- (110)-oriented AgBi3Br2O4 surface [No. 38], 3.9-Å-thick slab: GGA-PBEsol valence band maximum below the vacuum level 6.12 eV
- Al2B3P4As [R3m], (11-20) surface, 5.2 Å film: r2SCAN+D4 (remark: doubtful: the cells may differ in a second way, such as a distortion that only some of them made, so their differences needn't come from the stated change) valence band maximum below the vacuum level 5.14 eV
- KYbS2, (11-20) film, about 8 Å thick, with Na for the outermost K: GGA-PBEsol (remark: 4f levels left out) valence band maximum below the vacuum level 4.92 eV
- Se4SnTi [No. 13], 2D sheet, number of layers: 1: r2SCAN+D3(BJ) valence band maximum below the vacuum level 6.09 eV
- GePdS3, 2D sheet: HSE (remark: doubtful: this method may have relaxed the cell to another structure than the given one) valence band maximum below the vacuum level 7.13 eV
- CuInS2, (010)-oriented film, film thickness ~8 Å, plane indexed on the ordered lattice: r²SCAN valence band maximum below the vacuum level 5.27 eV
- (001)-oriented AsCoTe surface [No. 198], 14.8-Å-thick slab: DFT-LDA valence band maximum below the vacuum level 4.90 eV
- Mg2TaN3 [Cmc21], (100) surface, 15.2 Å film: optB86b-vdW valence band maximum below the vacuum level 4.91 eV
- (11-20)-oriented HgS2SeZn2 surface [No. 160], 3.9-Å-thick slab: DFT-LDA valence band maximum below the vacuum level 6.26 eV
- (110)-oriented pyrite-type NaO2 surface, 7.7-Å-thick slab: r2SCAN+D4 valence band maximum below the vacuum level 4.07 eV
- CuSnBiTe3 [P21/m], (010) surface, 4.2 Å film: r²SCAN valence band maximum below the vacuum level 4.96 eV
- ordered Zr0.75Ti0.25S2 [No. 166], 2D sheet, 3-layer stack: rev-vdW-DF2 valence band maximum below the vacuum level 6.42 eV
- Sr2AuN [R-3m], (11-20) surface, 5.7 Å film: HSE valence band maximum below the vacuum level 2.93 eV
- (001)-oriented inverse perovskite Ba3GeO surface [No. 62], 11.2-Å-thick slab: GGA-PBEsol valence band maximum below the vacuum level 1.84 eV
- Ga5InSe5Te, neutral point defect In_{Ga} (site 1 of 5) in a sheet, 36-atom supercell: r2SCAN+rVV10 (remark: doubtful) valence band maximum below the vacuum level 5.72 eV
- (11-20)-oriented AgCrTe2 surface [No. 166], 7.9-Å-thick slab: HSE valence band maximum below the vacuum level 5.40 eV